[MACE-MPA-0 (machine-learned potential)] tetragonal Ca3MgIn4 (P4/mmm), (110) facet, film 13.1 angstroms in thickness (remark: doubtful: the cell's symmetry or starting geometry may have kept it from a lower structure): surface energy γ = 0.5 J/m²